First-principles data

1. AuAs (space group #63): PET-OMAD-S (machine-learned potential) bulk modulus 75 GPa
2. AgRhCu$_3$ (space group #10): PET-OMat-S (machine-learned potential) bulk modulus 142 GPa
3. LaRh$_2$Si$_2$N (space group #139): DFT (PBEsol) bulk modulus 179 GPa
4. YMn2Cu (space group #160): DFT (PBEsol) bulk modulus 124 GPa
5. ordered Zn$_{0.75}$Hg$_{0.25}$S$_{0.75}$Se$_{0.25}$ (space group #38): Stillinger-Weber (force field) bulk modulus 86 GPa
6. TiTa$_2$W$_3$N$_6$ (space group #156): DFT (PBEsol) bulk modulus 366 GPa
7. ReVS3Te (space group P3m1): rVV10 bulk modulus 50 GPa
8. Sc2GaAlN4 (space group P4/mmm): PET-MAD-S 1.6 (machine-learned potential) bulk modulus 213 GPa
9. SrPdZn$_4$ (space group #216): DFT (PBEsol) bulk modulus 82 GPa
10. ordered Hf$_{0.5}$Zr$_{0.5}$TaGe (space group #107): MACE-MPA-0 (machine-learned potential) bulk modulus 156 GPa
11. PtCu$_2$Sn$_2$ (space group #187): PET-MAD-S 1.6 (machine-learned potential) bulk modulus 116 GPa
12. MgRhGa (space group P-62m): DFT (PBEsol) bulk modulus 116 GPa
13. YTl$_2$BiSeS$_3$ (space group #6): SevenNet-0 (machine-learned potential) bulk modulus 38 GPa
14. PdAlSb (space group #216): optPBE-vdW bulk modulus 89 GPa
15. MgCd$_2$PClI$_2$ (space group #6): MACE-MPA-0 (machine-learned potential) bulk modulus 16 GPa
16. ordered Mg$_{0.25}$Cd$_{0.25}$Zn$_{0.5}$Se$_{0.25}$S$_{0.75}$ (space group #8): DFT (PBEsol) bulk modulus 65 GPa
17. Ti$_2$MnB$_6$ (space group #166): PET-OMat-S (machine-learned potential) bulk modulus 251 GPa
18. Li$_2$SiSe$_3$ (space group #44): B3LYP bulk modulus 31 GPa
19. Cu2In2SeSTe2 (space group C2): DFT (PBEsol) bulk modulus 59 GPa
20. CsCuTe (space group #187): PET-OMat-S (machine-learned potential) bulk modulus 25 GPa
21. FeTeSe (space group #31): PET-OMat-S (machine-learned potential) bulk modulus 114 GPa
22. TiRu3C (space group Pm-3m): HSE06 hybrid DFT bulk modulus 309 GPa
23. ordered In$_{0.5}$Ga$_{0.375}$Al$_{0.125}$As (space group #115): DFT (PBEsol) bulk modulus 61 GPa
24. ordered CuSnAs$_{1.5}$Sb$_{0.5}$ (space group #5): r2SCAN meta-GGA bulk modulus 64 GPa
25. Sr$_2$CaTe$_3$ (space group #164): DFT (PBEsol) bulk modulus 37 GPa
26. Ba$_2$LiAuAs$_2$ (space group #187): DFT (PBEsol) bulk modulus 49 GPa
27. ScMo$_2$Si$_2$ (space group #127): PET-MAD-S 1.6 (machine-learned potential) bulk modulus 174 GPa
28. Ag2CdGeS2Te2 (space group C2): MACE-MPA-0 (machine-learned potential) bulk modulus 39 GPa
29. CaPtO$_3$ (space group #63): r2SCAN meta-GGA bulk modulus 170 GPa
30. Y$_2$CuAu (space group #225): DFT (PBEsol) bulk modulus 88 GPa
31. YRhAu2 (space group P4/mmm): DFT (PBEsol) bulk modulus 152 GPa
32. Ca2Rh3 (space group Immm): DFT (PBEsol) bulk modulus 100 GPa